## Zn3Cd5Hg2Se2Te8 (Pm)
DFT (LDA) results
remark: doubtful: it includes the strain energy of another functional's geometry
energy of mixing from Cd4HgSeTe4 and Zn4HgSeTe4 in the R3m structure: 10.52 meV/atom

## ordered Zn0.6Cd0.2Hg0.2Se0.2Te0.8 (Pm)
r²SCAN0 results
remark: doubtful: it includes the strain energy of another functional's geometry
energy of mixing from Cd4HgSeTe4 and Zn4HgSeTe4 in the R3m structure: 13.40 meV/atom